DFT results

compound & symmetry & system & method & remark & result \\
\hline
rutile SnO2 & P42/mnm & Pd on Sn's site, net spin 1 μB at charge +1 and 0 μB at charge 0 & DD-r2SCAN + one-dimensional multiphonon theory with HSE06 coupling & the carrier changes its orbital on the way; from an extrapolated curve; other routes probably dominate; depends on where the coupling is taken; such values missed their lab check badly, and real capture can be far faster & σ$_{p}$(T = 300 K) for direct multiphonon capture of a hole at a defect of charge 0 2.7e-17 cm² \\
adlayer of Al(CH$_{3}$) on the Al termination of Ni$_{2}$Al$_{3}$(10$\bar{1}$1) & - & surface cell area 1.21 nm² & rev-vdW-DF2 & not checked against measurements; at best metastable in rev-vdW-DF2; a forced packing, past saturation & adsorbate formation energy averaged over the layer, 11.6 nm⁻², with chemical potentials set by Al(s), CH$_{4}$(g) and H$_{2}$(g) 0.70 eV \\
an N dangling bond (backed by three Ga) with added F near the interface of SiO2 on the polar faces of GaN & - & 1.0 Å into the GaN from interface 2, the N face, (000-1), of GaN against SiO2 & r²SCAN & one site in one model; the site was built around H, so may be tight; a lower structure may be missing; not checked against measurements & fluorine binding energy relative to the interstitial 4.9 Å inside GaN, with the Fermi level at the valence band maximum of GaN (positive if bound) 2.48 eV \\
amorphous Ga-Zn oxide (Ga:Zn = 2:1) & - & Ga atom (bonded to 4 O at 1.80 to 1.89 Å) (the higher in coupling of 2 such), defect-free, quenched sample 3 & r2SCAN with semicore states & such values missed their lab check; a learned potential made the glass & NQCC C_Q for Ga-71 -17.7 MHz \\